Computed values

* clean (010)-oriented NiSi surface (Pnma convention, b shorter than a and c), surface Ni atom (bonded to 5 Si, and to Ga of the adsorbate; 0.1 Å below the adsorbate-free surface's top heavy atom) beside intact adsorbed GaEt3, coverage 0.89 × 10¹⁴ cm⁻²: RPBE ΔSCF on r²SCAN+rVV10 geometries (remark: its lab check passed, but had no case like this; the thin slab distorts; the surface is metastable, as it has a lower form; partly dissociated, with a bond stretched by over 18%; at best metastable, as a reacted form is lower) core-level Ni 2p3/2 binding-energy shift (relative to the substrate's own line) -0.56 eV